DFT results

According to HSE06 hybrid DFT, a Ni_Si center in 4H-silicon carbide (at a hexagonal (h) Si lattice site, total spin moment 3 μB in the -1 charge state and 2 μB in the -2 charge state) (remark: such energies were too low in their lab check) has a vertical emission energy if radiative (electron capture at charge -1) of 0.57 eV, a vertical photoionization energy (electron release from charge -2) of 1.17 eV, a vertical emission energy if radiative (hole capture at charge -2) of 1.97 eV and a vertical photoionization energy (hole release from charge -1) of 2.57 eV.

According to r2SCAN meta-GGA, a N_O center in m-hafnium oxide (at the O site with 3 Hf neighbors (average distance 2.08 Å), spin moment 0 μB in the +3 charge state and 1 μB in the +2 charge state, with the +3 charge state in a metastable structure) (remark: one charge is never the lowest (negative U); a lower electronic state was found; one charge would lose its carrier to a band; such energies were too low in their lab check) has a vertical emission energy if radiative (electron capture at charge +3) of 3.58 eV.

At the HISS level, As on Si's site next to a vacancy of O in α-quartz SiO2 [P3221] (net spin 1 μB at charge +2 and 0 μB at charge +1, in a metastable form at charge +2) (remark: such values missed their lab check) shows a vertical emission energy if radiative (electron capture at charge +2) of 6.24 eV and a vertical photoionization energy (hole release from charge +2) of 2.73 eV.

At the DD-r2SCAN level, a vacancy of Si next to interstitial F in diamond cubic Si [Fd-3m] (net spin 1 μB at charge 0 and 2 μB at charge -1) (remark: a lower electronic state was found; the spin is unsure; such values missed their lab check) shows a vertical emission energy if radiative (electron capture at charge 0) of 0.08 eV, a vertical photoionization energy (electron release from charge -1) of 0.42 eV, a vertical emission energy if radiative (hole capture at charge -1) of 0.73 eV and a vertical photoionization energy (hole release from charge 0) of 1.07 eV.

According to r2SCAN meta-GGA, interstitial H in hexagonal La2O3 [P-3m1] (net spin 0 μB at charge +1 and 1 μB at charge 0) (remark: one charge is never the lowest (negative U); the host also self-traps holes; such energies were too low in their lab check) has a vertical emission energy if radiative (hole capture at charge 0) of 3.14 eV.

According to r2SCAN meta-GGA, a Hg_Ga center in IGZO (InGaZnO4) [P2/m] (cation-ordered cell, M = 0 μB at charge +1, M = 1 μB at charge 0) (remark: a lower electronic state was found; one charge would lose its carrier to a band; such energies were too low in their lab check) has a vertical emission energy if radiative (electron capture at charge +1) of 1.46 eV and a vertical photoionization energy (hole release from charge +1) of 0.33 eV.

According to DD-r2SCAN, the (Y_Al–Vac_Al) defect complex in aluminum nitride (AlN) (total magnetization (μB): 3 for q = 0, 2 for q = -1) (remark: the spin is unsure; such values missed their lab check) has a vertical emission energy if radiative (electron capture at charge 0) of 3.78 eV, a vertical photoionization energy (electron release from charge -1) of 5.02 eV, a vertical emission energy if radiative (hole capture at charge -1) of 1.63 eV and a vertical photoionization energy (hole release from charge 0) of 2.87 eV.

According to HSE06 hybrid DFT, a P_N center in β-silicon nitride (N site with 3 Si ligands, mean bond length 1.73 Å, net spin moment 0 μB when the charge is +2 and 1 μB when it is +1) (remark: one charge is never the lowest (negative U); such energies were too low in their lab check) has a vertical emission energy if radiative (electron capture at charge +2) of 2.09 eV and a vertical photoionization energy (hole release from charge +2) of 3.67 eV.